We ran SCAN on orthorhombic CeRhAs (space group Pnma) and found that its elastic modulus C33 is 228 GPa, its elastic modulus C44 is 36.9 GPa and its elastic modulus C66 is 42.1 GPa.